DFT results

Within r2SCAN meta-GGA, Hf3MnPd2 [P4mm] is found to have a net magnetic moment μ of 0.54 μ_B/atom.
Within HSE06 hybrid DFT, a (110) slab of WIr (film thickness ~8 Å, {100}-oriented with respect to the parent cubic axes, Co in place of the outermost Ir) is found to have a net magnetic moment μ of 0.34 μ_B/atom.
A (10-10) slab of MgCd2S3 (film thickness ~10 Å, {211}-oriented with respect to the parent cubic axes, Mn in place of the outermost Cd) was studied in r2SCAN meta-GGA, where its net magnetic moment μ equals 0.56 μ_B/atom.
Within vdW-DF2, NdRh2B2C [I4/mmm] is found to have a net magnetic moment μ of 0.48 μ_B/atom.